formula & space group & system & theory & remark & result \\
\hline
β-Ga2O3 (C2/m) with Cl on 2.78% of the O sites (1.6×10²¹ cm⁻³) & - & periodic array of neutral dopants, site beside 3 Ga (1 of them tetrahedral), at the undoped r2SCAN lattice, site symmetry m, no spin-orbit coupling & DFT-r2SCAN & the same calculation in HSE06 missed its lab check & rigid-band blue shift of the absorption edge of the undoped host at the same electron density 1.370 eV; rigid-band electron optical effective mass of the undoped host at equal carrier density 0.485 mₑ; unscreened ħω_p (undoped host, rigid bands, same electron concentration) 2.12 eV \\
amorphous In-Ga-Zn oxide (In:Ga:Zn = 2:3:1) & - & hydroxyl's O at interstitial H (charge +1) & DFT-r2SCAN & such values missed their lab check; a learned potential made the glass; some sites include a lasting rearrangement of the glass & mean magnitude of the ¹⁷O quadrupolar coupling constant C_Q over 8 sites 5.88 MHz; minimum absolute nuclear quadrupole coupling constant C_Q of oxygen-17 among 8 sites 5.07 MHz; highest absolute value of C_Q(¹⁷O) across 8 sites 6.93 MHz; site-to-site variation in the absolute ¹⁷O quadrupole coupling constant C_Q (1σ, 8 sites) 0.60 MHz \\
Th at the coincidence interface of Ir(111) with Ti-terminated TiN(111) & - & one solute atom per 1.02 nm², matched at 16:13 surface cells, rotated by 13.9°, TiN strained by 0.8% and 0.8% & DFT-r2SCAN & not checked against measurements; an idealized interface, with no sites tried inside the TiN; the conductor would break within itself first & free-surface segregation energy of a solute from a substitutional site in bulk Ir to the TiN fracture surface (negative if bound) -0.58 eV \\
Si (Fd-3m) with N on 1.85% of the Si sites (9.2×10²⁰ cm⁻³) & - & periodic array of neutral dopants, at the undoped r2SCAN lattice, site symmetry 3m, no spin-orbit coupling & HSE06 on r²SCAN geometries & not checked against measurements; another form is close in energy, and other methods may prefer it; other states lie between the host-like edges & calculated bandgap shift upon doping, measured between the host-like band edges 0.035 eV; calculated energy gap between the highest occupied and lowest unoccupied bands of the doped cell on the k-point mesh 0.225 eV \\
titanium trialuminide (TiAl$_3$) & I4/mmm, tetragonal & O bound to the Al vacancy, lowest-energy Al site, O coordinated by 2 Al and 2 Ti, vacancy formation energy included, O referenced to O$_2$ gas and Al to the pure element & r²SCAN+rVV10 on rescaled r²SCAN geometries & not checked against measurements & dissolution energy neglecting zero-point vibrations -1.10 eV; solution energy including r2SCAN zero-point energy -1.08 eV \\
low-density non-crystalline InGaZnO$_4$ (mass density 5.53 g/cm³) & - & O atom (bonded to 3 In and 1 Zn; 2.60 Å from the defect) at an O vacancy (charge +2; the missing O was bonded to 3 In; nearest metals In at 2.3 Å, In at 2.4 Å, In at 3.0 Å, Ga at 3.5 Å and In at 3.6 Å) & LAK on r²SCAN geometries & such values missed their lab check; a learned potential made the glass; includes a lasting rearrangement of the glass & ¹⁷O quadrupole coupling C_Q (eQV_zz/h) 2.63 MHz \\
aqueous cleavage of the In-O bond of In(OH)2(H2O)-OSn(OH)3 (a cluster model of an oxide of In, Ga, Zn or Sn, such as IGZO or ITO) by acid hydrolysis with H3O⁺ & - & hydrolysis in 1 M etchant with 3 extra explicit solvent waters & LC-ωPBE-D3(BJ)/SMD//B3LYP-D4 & this method missed its lab check; the change with temperature is unreliable; the metal has fewer neighbors than in many solids, so may react far more easily than its film; the metal may hold too few waters; ωB97M-V's barriers on metals are below measured ones; forms with a further bridge, which can be much lower, were left out & log₁₀(k$_{TST}$/s⁻¹) per bond (80 °C, [etchant] = 1 M) 4.9; log₁₀(k$_{TST}$/s⁻¹) per bond (160 °C, [etchant] = 1 M) 6.0 \\
gaseous IF7 & - & name: iodine heptafluoride & ωB97M-V without VV10//ωB97X-D3(BJ) & - & magnitude of the dipole moment 0.00 D \\
wurtzite-type CoO(0001) surface with a bridging OH coverage of 5.7 nm⁻² (model of the native oxide of Co) & - & reaction [C4H9S]* + MoCl5 → Cl* + [C4H9S]MoCl4 at a full inhibitor layer of butanethiol (bound by BuSH + OH* → C4H9S* + H2O; 5.7 per nm²), less one molecule per cell,, 1.40 nm² periodic slab model & HSE06-D3(BJ)//r²SCAN+rVV10 & not checked against measurements; other bonds change too & net reaction energy with reactants and products at infinite separation -0.17 eV \\
decomposition of adsorbed Zn(acac) to adsorbed Zn and adsorbed acac on the (111) surface of rhodium & - & acac: acetylacetonate & r²SCAN+rVV10//rev-vdW-DF2 & the same calculation in rev-vdW-DF2 missed its lab check; the slab's lower magnetic state isn't used & transition-state energy relative to the adsorbed reactant 0.49 eV \\
gas-phase dissociative ionization e⁻ + ZnMe(Me-amd) → Zn(Me-amd) + CH3⁺ + 2 e⁻ & - & Me-amd: N,N'-dimethylacetamidinato & ωB97M-V//ωB97X-D3(BJ) & not checked against measurements & thermodynamic threshold energy at 0 K 12.92 eV \\
NbSiAs & P4/nmm, tetragonal & after r2SCAN structural relaxation & DFT-PBEsol & - & ⟨v$_F$⟩ 4.19 ×10⁵ m/s \\
free pair of neutral fluorine and hafnium atoms & - & lowest-energy state found, zero impact parameter, as a function of c.m. collision energy & scalar-relativistic CCSD(T) & not checked against measurements & classical turning point at 300 eV 0.689 Å; classical turning point at 1000 eV 0.4899 Å; classical turning point at 3000 eV 0.3352 Å \\
gas-phase ion-pair formation e⁻ + GaCl2(NHtBu) → GaCl(NHtBu)⁺ + Cl⁻ + e⁻ & - & - & PBE0-D3(BJ)//ωB97X-D3(BJ) & not checked against measurements & thermodynamic threshold energy at 0 K 7.66 eV \\
gas-phase dissociative electron attachment e⁻ + Si(nPr)F2 → SiF2⁻ + nPr & - & - & PBE0-D3(BJ)//ωB97X-D3(BJ) & not checked against measurements & thermodynamic threshold energy at 0 K 1.31 eV \\
gas-phase dissociative ionization e⁻ + SeMe → Se + CH3⁺ + 2 e⁻ & - & - & ωB97M-V//ωB97X-D3(BJ) & not checked against measurements & thermodynamic threshold energy at 0 K 12.43 eV \\
CF$_2$C(O)CC(CF$_3$)O on Al-terminated θ-CuAl$_2$(001) & - & - & optB88-vdW//rev-vdW-DF2 & the same calculation in rev-vdW-DF2 missed its lab check & formation energy relative to H$_2$O(g), CH$_4$(g), HF(g) and H$_2$(g) 6.84 eV \\
diamond cubic elemental silicon & - & substitutional Te dopant, q = +1, S = 1/2, no scattering by free electrons or holes & HSE06 (partly with r²SCAN force constants) + T-matrix and Boltzmann transport & the same calculation in r2SCAN missed its lab check on dopants that give free carriers; leaves out scattering by the defect's spin or reorientation; from a small supercell, whose images affect the defect strongly & number density of defects degrading the 300 K lattice thermal conductivity by 10% 2.1e+18 per cm³; number density of defects degrading the 300 K lattice thermal conductivity by 50% 4.6e+19 per cm³ \\
fcc Ir(111) / 1 atomic plane of hcp Ru(0001) / fcc Ir(111) junction & - & listed from the bottom up, strained by up to 0.4%, close-packed rows parallel, the two leads twinned & DFT-r2SCAN & an idealized interface & interlayer spacing at the Ru/top Ir interface 2.16 Å; separation of the closest Ru–Ir atom pair across the boundary between the Ru and the upper Ir 2.67 Å \\
monoclinic hafnium dioxide & P2$_1$/c, monoclinic & Sc replacing Hf, M$_{tot}$ = 1 μ_B at q = 0, M$_{tot}$ = 0 μ_B at q = -1 & DFT-HSE06 & the same atoms are lower as another defect; the host also self-traps holes; from an extrapolated curve; such barriers missed their lab check, and real ones can be far lower & classical barrier for hole capture at charge state -1 (configuration-coordinate diagram) 0.06 eV; Marcus barrier for hole capture in charge state -1 0.07 eV \\
Li9Al4 & C2/m & r2SCAN structure, axes b < c < a & HSE06 + Boltzmann transport with a constant relaxation time & the same calculation in r2SCAN missed its lab check on Hall coefficients for a constant mean free path; a component's sign depends on the scattering that is assumed & direction-averaged ordinary low-field Hall coefficient R$_H$ at 295 K (negative for electrons) -0.235 ×10⁻¹⁰ m³/C \\
aqueous cleavage of the Sb-O bond of Sb(OH)2-OSb(OH)2 (a cluster model of the native oxide of a III-V compound of Sb) by acid hydrolysis with H3O⁺ & - & extra explicit waters: 3, etchant: 1 M, mechanism: associative & r²SCAN-D4/SMD//B3LYP-D4 & this method missed its lab check; in ωB97M-V/SMD it lies below a neighboring minimum, so is no barrier from that side; probably too high, as the hydronium must stay beside the bond & ΔG of TS1 for Sb-O bond formation at 25 °C with respect to the separate reactants 9.6 kJ mol⁻¹ \\
GeH$_3$-H + H$_2$O$_2$ reaction (Ge–H oxidation, aqueous) & - & 3 additional explicit water molecules, 1 M etchant, single-step oxidation & r²SCAN-D4/SMD//B3LYP-D4 & this method missed its lab check; B3LYP-D4 and ωB97M-V disagree, so the saddle may be misplaced; ωB97M-V's barriers for Ge and SiGe are far above those from measured etch rates & maximum Gibbs energy rise from the reactants or any minimum to a later transition state at 25 °C 92.2 kJ mol⁻¹; log₁₀(k$_{TST}$/s⁻¹) per bond (25 °C, [etchant] = 1 M) -3.4 \\
hydrogenated amorphous silicon carbide (SiC:H) with 42% H (modelled as Si40C44H60) & - & reaction Si-H + HCl → Si-Cl + H2 of one molecule with one Si-H bond, at one 1.49 Å bond picked for a low transition state, with the attacked Si bonded to 1 H and 3 C, and the leaving H to 1 Si & transition-state theory on r²SCAN+rVV10 & not checked against measurements; the glass is a bond-switching model; no tunnelling or back reaction & base-10 logarithm of the ZPE-inclusive rate prefactor in s⁻¹ at 900 °C 13.2 \\
antipolar orthorhombic (Pbca) ZrO2 with Y on 6.25% of the cation sites and compensating vacancies on 1.56% of the O sites & - & clamped to the polar phase's (111) plane at +1% biaxial strain, in its own lowest orientation, one quasi-random Zr30Y2O63 cell & HSE06 on r²SCAN+rVV10 geometries & not checked against measurements & highest occupied level relative to that of the polar Pca2_1 film, aligned at the anions -0.09 eV; conduction-band offset relative to the polar Pca21 film (anion-aligned) 0.05 eV \\
gas-phase ion-pair formation e⁻ + Al(vinyl)Cl2 → AlCl2⁻ + C2H3⁺ + e⁻ & - & - & ωB97M-V//ωB97X-D3(BJ) & not checked against measurements & thermodynamic threshold energy at 0 K 10.03 eV \\
initially bare Cu(100), after adsorbing 7.9 N per nm² & - & reaction NH3(g) → N(surface) + 3/2 H2(g), 1.01 nm² cell & RPBE//r²SCAN+rVV10 & r2SCAN+rVV10 missed its lab check & mean reaction energy between zero coverage and this coverage 1.72 eV \\
gas-phase DI channel e⁻ + Ir(O)H → 2e⁻ + IrH⁺ + O & - & - & CCSD(T)//ωB97X-D3(BJ) & not checked against measurements; a large triples correction & thermodynamic threshold energy at 0 K 13.44 eV \\
iridium (Ir) & Fm$\bar{3}$m, cubic & unsupported 1.09-nm-thick nanosheet with (110) faces, made, 8 layers of atoms, upper face decorated with ordered fluorine adatoms (9.5 nm⁻²), J ∥ [1$\bar{1}$0], T = 300 K, decomposed by projected weight in spheres around the atoms & DFT-r2SCAN & magnetic here, unlike the bulk, perhaps spuriously; functionals differ widely on its moments & ballistic conductance projected onto layer 6 from the top, normalized to the total 9.3 %; ballistic conductance projected onto layer 7 from the top, normalized to the total 13.8 %; ballistic conductance projected onto layer 8 from the top, normalized to the total 16.2 % \\
loss of one Br atom from adsorbed Ti(NH$_2$)Br$_2$ to the N/Ti-terminated TiN(100) surface, leaving Ti(NH$_2$)Br* and Br* & - & - & RPBE//rev-vdW-DF2 & - & transition-state energy relative to the adsorbed reactant 0.70 eV \\
gaseous AlCl(NH2)2 & - & name: diamidochloroaluminium & ωB97X-D3(BJ) & - & Al–Cl separation 2.098 Å; Al–N distance (center to ligand) 1.761 Å; chlorine–aluminum–nitrogen angle 118 °; angle N-Al-N 124 ° \\
initially bare RuAl(110), after adsorbing 8.0 N per nm² & - & 1.00 nm² cell & r²SCAN+rVV10 & r2SCAN+rVV10's magnetism here may be an artefact; this coverage is unstable against its neighbours, or a lower structure was missed & mean net atomic charge (Bader) before modification, surface Al that gains 2 added N neighbours 1.72 e; post-modification mean Bader charge of surface Al bound to 2 added N 2.30 e; avg. Al-Ru back bond length, surface before modification, intact bonds, surface Al with 2 added N 2.574 Å; mean interatomic distance along intact Al–Ru back bonds in the modified surface, for surface Al binding 2 added N 2.604 Å \\